Simulation summary

compound & case & theory & remark & initial-state In 1s binding-energy shift (relative to its element's mean in the defect-free film) [eV] & initial-state In 1s binding-energy shift (relative to the same atom without the defect) [eV] \\
\hline
a-InGaZnO (In:Ga:Zn = 2:1:2) & In atom (bonded to 5 O; 2.96 Å from the defect) at interstitial H (charge +1; as a hydroxyl; nearest metals In at 2.6 Å, In at 2.7 Å, Ga at 2.7 Å, In at 2.8 Å and In at 3.0 Å) & DFT (r2SCAN) & not checked against measurements; a learned potential made the glass; without the cell's charged background, about 0.2 eV higher per unit of positive charge; with the core hole its sign may differ & -0.11 & 0.11 \\
amorphous In-Ga-O with In:Ga = 1:2 & In atom (bonded to 6 O; 3.91 Å from the defect) at an O vacancy holding one H (charge +1; as H on metal; the missing O was bonded to 2 In and 1 Ga; nearest metals Ga at 1.9 Å, In at 2.7 Å, Ga at 3.0 Å, Ga at 3.2 Å and In at 3.2 Å) & DFT (r2SCAN) & not checked against measurements; a learned potential made the glass; without the cell's charged background, about 0.2 eV higher per unit of positive charge; with the core hole its sign may differ & -0.34 & 0.02 \\
amorphous In-Zn-O with In:Zn = 5:1 & In atom (bonded to 6 O; 3.11 Å from the defect) at interstitial H (charge +1; as a hydroxyl; nearest metals In at 2.4 Å, In at 2.6 Å, Zn at 2.8 Å, In at 2.8 Å and In at 2.8 Å) & DFT (r2SCAN) & not checked against measurements; a learned potential made the glass; without the cell's charged background, about 0.2 eV higher per unit of positive charge; with the core hole its sign may differ & -0.02 & 0.06 \\
amorphous In-Zn-O with In:Zn = 1:5 & In atom (bonded to 5 O; 3.51 Å from the defect) at an O vacancy (charge +2; the missing O was bonded to 2 In and 2 Zn; nearest metals In at 2.4 Å, In at 2.5 Å, Zn at 2.6 Å, Zn at 2.6 Å and Zn at 3.4 Å) & DFT (r2SCAN) & not checked against measurements; a learned potential made the glass; without the cell's charged background, about 0.2 eV higher per unit of positive charge; with the core hole its sign may differ & 0.15 & -0.10 \\
a-InGaZnO$_{4}$ obtained at a quenching rate of 3 K ps⁻¹ & In atom (neighbours O at 2.11, 2.13, 2.17, 2.20, 2.28 and 2.44 Å; nearest metal Zn at 3.05 Å; 2.27 Å from the defect) at an O vacancy (charge +2; the missing O was bonded to 2 In and 2 Zn; nearest metals Zn at 2.1 Å, In at 2.2 Å, In at 2.3 Å, Zn at 2.5 Å and Ga at 2.7 Å) & DFT (r2SCAN) & not checked against measurements; a learned potential made the glass; includes a lasting rearrangement of the glass; without the cell's charged background, about 0.2 eV higher per unit of positive charge; with the core hole its sign may differ & 0.09 & -0.46 \\
a-InGaZnO (In:Ga:Zn = 1:4:1) & In atom (with a share of the trapped electrons; neighbours O at 2.16, 2.20 and 2.28 Å; nearest metal Ga at 2.83 Å; 2.54 Å from the defect) at interstitial H (charge -1; as a hydroxyl; nearest metals Ga at 2.4 Å, Ga at 2.5 Å, In at 2.5 Å, Ga at 3.3 Å and Ga at 3.5 Å) & DFT (r2SCAN) & not checked against measurements; a learned potential made the glass; the structure isn't a minimum in HSE06; metals trap two of the electrons, and in HSE06 such forms are almost never as stable as charge +1; includes a lasting rearrangement of the glass; without the cell's charged background, about 0.2 eV higher per unit of positive charge; with the core hole its sign may differ & 0.06 & -0.53 \\
amorphous In-Ga-O with In:Ga = 2:1 & In atom (bonded to 6 O; 2.78 Å from the defect) at interstitial H (charge -1; as a hydroxyl; nearest metals In at 2.8 Å, In at 2.9 Å, Ga at 2.9 Å, In at 3.0 Å and In at 3.1 Å) & DFT (r2SCAN) & not checked against measurements; a learned potential made the glass; metals trap two of the electrons, and in HSE06 such forms are almost never as stable as charge +1; includes a lasting rearrangement of the glass; without the cell's charged background, about 0.2 eV higher per unit of positive charge; with the core hole its sign may differ & 0.53 & 0.02 \\
a-InGaZnO (In:Ga:Zn = 4:2:3) & In atom (bonded to 6 O; 2.85 Å from the defect) at interstitial H (charge +1; as a hydroxyl; nearest metals In at 2.6 Å, In at 2.7 Å, In at 2.8 Å, In at 2.9 Å and Ga at 3.1 Å) & DFT (r2SCAN) & not checked against measurements; a learned potential made the glass; without the cell's charged background, about 0.2 eV higher per unit of positive charge; with the core hole its sign may differ & 0.13 & 0.30 \\
a-InGaZnO (In:Ga:Zn = 5:1:3) & In atom (with a share of the trapped electrons; neighbours O at 2.08, 2.10, 2.13 and 2.30 Å; nearest metal In at 2.94 Å; 3.59 Å from the defect) at interstitial H (charge -1; as a hydroxyl; nearest metals Zn at 2.3 Å, Zn at 2.4 Å, In at 2.5 Å, Zn at 2.7 Å and Ga at 2.8 Å) & DFT (r2SCAN) & not checked against measurements; a learned potential made the glass; the structure isn't a minimum in HSE06; it may ionize in a larger cell; metals trap two of the electrons, and in HSE06 such forms are almost never as stable as charge +1; includes a lasting rearrangement of the glass; without the cell's charged background, about 0.2 eV higher per unit of positive charge; with the core hole its sign may differ & -0.10 & 0.23 \\
a-InGaZnO (In:Ga:Zn = 3:2:1) & In atom (bonded to 5 O; to 6 O without the defect; 2.46 Å from the defect) at an O vacancy holding one H (charge +1; as H on metal; the missing O was bonded to 2 In, 1 Ga and 1 Zn; nearest metals Ga at 1.8 Å, Zn at 2.1 Å, In at 2.2 Å, In at 2.5 Å and In at 3.4 Å) & DFT (r2SCAN) & not checked against measurements; a learned potential made the glass; without the cell's charged background, about 0.2 eV higher per unit of positive charge; with the core hole its sign may differ & 0.03 & 0.41 \\
a-InGaZnO (In:Ga:Zn = 3:1:2) & In atom (bonded to 5 O; 2.81 Å from the defect) at interstitial H (charge -1; as a hydroxyl; nearest metals Zn at 2.6 Å, In at 2.8 Å, Ga at 2.8 Å, In at 2.8 Å and Zn at 2.9 Å) & DFT (r2SCAN) & not checked against measurements; a learned potential made the glass; it may ionize in a larger cell; metals trap two of the electrons, and in HSE06 such forms are almost never as stable as charge +1; without the cell's charged background, about 0.2 eV higher per unit of positive charge; with the core hole its sign may differ & 0.11 & 0.12 \\